Computed values

According to EAM (force field), trigonal Cu5Au4Co [P3m1] has a lowest optical phonon frequency at Γ (imaginary shown as negative) of 19.31 1/cm. According to MACE-MPA-0 (machine-learned potential), Sc6GeTe3Se2 [C2/m] has a lowest optical phonon frequency at Γ (imaginary shown as negative) of 72.63 1/cm. At the GGA-PBEsol level, TiNi6Sb [P4/mmm] shows a lowest optical phonon frequency at Γ (imaginary shown as negative) of 124.4 1/cm. According to optB88-vdW, hcp cadmium metal [P63/mmc] (at 4.5 GPa) has a lowest optical phonon frequency at Γ (imaginary shown as negative) of 51.45 1/cm. According to optPBE-vdW, tetragonal AlWMo2 [P4/mmm] has a lowest optical phonon frequency at Γ (imaginary shown as negative) of 131.5 1/cm. According to HSE, tetragonal AlAg6Zr [P4/mmm] has a lowest optical phonon frequency at Γ (imaginary shown as negative) of -44.77 1/cm. According to GGA-PBEsol, cubic FeNaK2Br6 [Fm-3m] (remark: not the ground state) has a lowest optical phonon frequency at Γ (imaginary shown as negative) of -40.74 1/cm. At the r²SCAN level, monoclinic Mg2BaSi2O7 [C2/c] (+4.5% (001) biaxial strain, out-of-plane dimension fixed) shows a lowest optical phonon frequency at Γ (imaginary shown as negative) of 28.42 1/cm. At the MACE-MPA-0 (machine-learned potential) level, CaMnWO6 [P312] shows a lowest optical phonon frequency at Γ (imaginary shown as negative) of 112.1 1/cm. At the GGA-PBEsol level, tetragonal AgAuTi [I4mm] shows a lowest optical phonon frequency at Γ (imaginary shown as negative) of 137.7 1/cm. According to GGA-PBEsol, tetragonal AlNaSiO4 [I-4] has a lowest optical phonon frequency at Γ (imaginary shown as negative) of 133.4 1/cm. According to GGA-PBEsol, tetragonal Zn3Pt4Ag [I4/mmm] has a lowest optical phonon frequency at Γ (imaginary shown as negative) of 75.15 1/cm, an optical reflectivity at a wavelength of 589 nm of 54.82 %, an index of refraction n for 589 nm light of 2.621, a k at 589 nm of 3.177, an index of refraction n for 193 nm light of 1.752 and a k at 193 nm of 1.718.